At the RPBE-D3//r²SCAN+rVV10 level, SiCl4 adsorbed on amorphous SiO2 with 4.1 Si-CH3 per nm² (coverage 0.69 per nm², reacted: split into SiCl3 (on O) and Cl (on Si), 1 Si-Cl bond opened) (remark: not checked against measurements; one small patch, and a learned potential made the glass; other products may be lower) shows a reactive adsorption energy from the gas (negative if exothermic) of -1.48 eV.